Calculated properties

* aluminum arsenide in F-43m, #216, relaxed shear on the (111) plane in the [11-2] direction at a fixed hydrostatic pressure of −2 GPa, stress and strain measured from equilibrium at that pressure: r2SCAN (remark: not checked against measurements; another distortion may set in much earlier) ideal shear strength (first maximum of the true stress) 7.30 GPa, engineering shear strain γ at the ideal shear strength 45.5 %
* gallium oxide in R-3c, #167, corundum phase, relaxed shear deformation on the (0001) plane in the [1-100] direction: RPBE (remark: the same calculation in r2SCAN missed its lab check) ideal shear strength (first maximum of the true stress) 5.89 GPa